Calculated properties

| compound | symmetry | system | method | remark | result |
|---|---|---|---|---|---|
| ordered W0.75Mo0.25S0.5Se1.5 | No. 8 | Nb_W defect (next to 6 Se), 1-in-6 replacement | rVV10 | doubtful | net spin moment of the cell 0.179 μB; largest spin moment on one atom 0.042 μB |
| Br6MnRb4 | No. 167 | neutral O_i defect, supercell size: 44 atoms | DFT (LDA) | - | net spin moment of the cell 20 μB; largest spin moment on one atom 4.791 μB |
| IrO6Sr3 | No. 14 | neutral V_O defect (site 3 of 3), supercell size: 40 atoms | DFT (r2SCAN) | not the ground state | net spin moment of the cell 10 μB; largest spin moment on one atom 1.338 μB |
| wurtz-stannite Ag2CdS4Si | - | W_Cd defect, 1-in-4 replacement | r2SCAN+rVV10 | - | net spin moment of the cell 2 μB; largest spin moment on one atom 1.004 μB |
| BaCs2S4Th | No. 10 | As_S defect (next to 1 Th), 25% As doping | optB86b-vdW | doubtful: the moment doesn't fit the electron count, so bands are partly filled on this k-mesh | net spin moment of the cell 0.600 μB; largest spin moment on one atom 0.202 μB |
| RbLiCrO4 | P31c | Cl substituting for O (5-fold site), 1 in 24 | hybrid DFT (HSE06) | - | net spin moment of the cell 1 μB; largest spin moment on one atom 0.922 μB |
| AuCl4K | No. 14 | Co_Au defect (site 1 of 2), 1-in-4 replacement | BLYP | - | net spin moment of the cell 2 μB; largest spin moment on one atom 1.596 μB |
| CsF5Pb2 | No. 139 | O_F defect (4-fold site), 1-in-20 replacement | hybrid DFT (HSE06) | doubtful | net spin moment of the cell 0.000 μB; largest spin moment on one atom 0.000 μB |
| GeN2OSi | No. 25 | neutral V_Ge defect, supercell size: 40 atoms | TASK | - | net spin moment of the cell 3.99 μB; largest spin moment on one atom 0.759 μB |
| Cu | Fm-3m | Mo substituting for Cu, 1 in 27 | DFT (PBEsol) | doubtful | net spin moment of the cell 1.049 μB |
| Mg3MnN3 | No. 63 | neutral V_Mn defect, supercell size: 28 atoms | DFT (LDA) | - | net spin moment of the cell 1 μB; largest spin moment on one atom 0.830 μB |
| BaO8Si2U | No. 63 | Ga_Si defect, 1-in-4 replacement | DFT (PBEsol) | - | net spin moment of the cell 0.984 μB; largest spin moment on one atom 0.153 μB |
| ordered Mg0.375Cd0.25Zn0.375O | No. 6 | neutral V_Mg defect (site 3 of 3), supercell size: 32 atoms | DFT (r2SCAN) | - | net spin moment of the cell 2 μB; largest spin moment on one atom 0.531 μB |
| ordered Ga0.5Al0.5Se0.875S0.125 | No. 156 | neutral Se_Ga defect (site 1 of 4), supercell size: 48 atoms | RS-DDH | doubtful | net spin moment of the cell 0.500 μB; largest spin moment on one atom 0.150 μB |
| AsB7P4Sb2 | No. 8 | neutral V_Sb defect (site 1 of 2), supercell size: 28 atoms | MVS | - | net spin moment of the cell 1 μB; largest spin moment on one atom 0.155 μB |
| palmierite-type Ba3O8V2 | - | P_O defect (5-fold site), 12.5% P doping | mBJ | - | net spin moment of the cell 1 μB; largest spin moment on one atom 0.386 μB |
| Ba4LiO12Ta3 | No. 229 | neutral V_Ba defect, supercell size: 40 atoms | DFT (r2SCAN) | - | net spin moment of the cell 2 μB; largest spin moment on one atom 0.174 μB |
| Ba5Sb4 | No. 14 | S_Sb defect (7-fold site), 1-in-16 replacement | DFT (r2SCAN) | - | net spin moment of the cell 1 μB |
| F3Na2O4SV | No. 2 | neutral v_O defect (site 4 of 4), supercell size: 44 atoms | r2SCAN+rVV10 | - | net spin moment of the cell 8 μB; largest spin moment on one atom 1.632 μB |
| Ag3S3SeV | No. 160 | neutral Ag_i defect, supercell size: 32 atoms | DFT (r2SCAN) | - | net spin moment of the cell 1 μB; largest spin moment on one atom 0.613 μB |
| B2Li2S5 | No. 63 | Ge_B defect, 1-in-8 replacement | DFT (r2SCAN) | - | net spin moment of the cell 1 μB; largest spin moment on one atom 0.203 μB |
| thortveitite-type O7Sc2Si2 | - | Li_Sc defect, 1-in-8 replacement | vdW-DF-cx | - | net spin moment of the cell 2 μB; largest spin moment on one atom 0.569 μB |
| F6MgZr | No. 225 | Ta_Zr defect, 1-in-4 replacement | DFT (PBEsol) | - | net spin moment of the cell 1 μB; largest spin moment on one atom 0.510 μB |
| Cs2SiH6 | Fm-3m | neutral H interstitial, 36-atom cell | vdW-DF | - | net spin moment of the cell 1 μB; largest spin moment on one atom 0.334 μB |